Calculated properties

When a defect pair of yttrium incorporated on the aluminum sublattice and a nitrogen monovacancy in wurtzite aluminum nitride (charge -1, spin 1, about Cs symmetry, nucleus: N with 4 Al at 1.88 to 1.91 Å, 4.2 Å from the atom with the most spin, mean of 2 alike) is calculated with HSE06 (remark: the ground state is unsure), the principal ¹⁴N hyperfine value (smallest in size) is 5.65 MHz, the principal ¹⁴N hyperfine value (middle in size) is 5.76 MHz, the principal ¹⁴N hyperfine value (largest in size) is 8.07 MHz and the core-polarization part of the isotropic ¹⁴N hyperfine coupling is -0.56 MHz.